SevenNet-l3i5 (machine-learned potential) run on Ba2ZrSnO6 [No. 225] finished: enthalpy of formation = -2.7 eV atom⁻¹
DFT (r2SCAN) run on Mg2GeSnO6 [No. 9] finished: enthalpy of formation = -2.2 eV atom⁻¹
DFT (PBEsol) run on NaLaHf2O6 [No. 121] finished: enthalpy of formation = -3.4 eV atom⁻¹
DFT (PBEsol) run on ZrSnSe4 [P-4m2] finished: enthalpy of formation = -0.7 eV atom⁻¹
PBEsol+D3(BJ) run on Ga3AlB2N6 [Cm] (remark: doubtful: it includes the strain energy of another functional's geometry) finished: enthalpy of formation = -0.3 eV atom⁻¹
DFT (LDA) run on W3MoSe2Te6 [No. 6] (remark: doubtful: it includes the strain energy of another functional's geometry) finished: enthalpy of formation = -0.2 eV atom⁻¹
MACE-MPA-0 (machine-learned potential) run on MoSTe [No. 186] (remark: doubtful: it includes the strain energy of another functional's geometry) finished: enthalpy of formation = -0.5 eV atom⁻¹
PET-MAD-S 1.6 (machine-learned potential) run on ScAlN2 [No. 160] finished: enthalpy of formation = -1.6 eV atom⁻¹
DFT (PBEsol) run on HfSn3O8 [No. 121] finished: enthalpy of formation = -2.1 eV atom⁻¹
MS2 run on Ga2AlNAs2 [No. 8] (remark: doubtful: it includes the strain energy of another functional's geometry) finished: enthalpy of formation = -0.4 eV atom⁻¹
DFT (PBE) run on Ba2GdSbO6 [Fm-3m] finished: enthalpy of formation = -2.6 eV atom⁻¹
PBE+U run on KNa3Co4F12 [No. 6] finished: enthalpy of formation = -2.6 eV atom⁻¹
DFT (PBEsol) run on BaPb3S2Se2 [No. 166] finished: enthalpy of formation = -0.9 eV atom⁻¹
DFT (PBEsol) run on cubic perovskite SrRuO3 finished: enthalpy of formation = -1.9 eV atom⁻¹
RPBE run on TaNbP2 [Pmm2], Pmm2 order with 12% unlike pairs (remark: doubtful: it includes the strain energy of another functional's geometry) finished: enthalpy of formation = -0.9 eV atom⁻¹
MACE-MPA-0 (machine-learned potential) run on VNiSi [F-43m] finished: enthalpy of formation = -0.3 eV atom⁻¹